Task: estimate the DFT-r2SCAN result for Sb_Y in C-type yttria (yttrium site having 6 oxygen neighbours, mean distance 2.28 Å, excess of spin-up over spin-down worth 0 μB at charge +2 and 1 μB at charge +1) (remark: one charge is never the lowest (negative U); such values missed their lab check).
Answer: relaxation energy in charge state +2, from the equilibrium geometry of charge state +1 1.56 eV, electron–phonon coupling strength (Huang–Rhys factor) in charge state +2, from the geometry of charge state +1 26, ħΩ (charge +2, +2/+1 configuration coordinate) 58 meV, relaxation energy in charge state +1, from the equilibrium geometry of charge state +2 1.14 eV, electron–phonon coupling strength (Huang–Rhys factor) in charge state +1, from the geometry of charge state +2 22 and ħΩ (charge +1, +2/+1 configuration coordinate) 46 meV